DFT results

Rh$_2$SbSe$_8$ (No. 2) / revPBE (remark: doubtful: it includes the strain energy of another functional's geometry) / energy of mixing from Rh3Se8 and Sb3Se8 in the R-3 structure: 30.21 meV/atom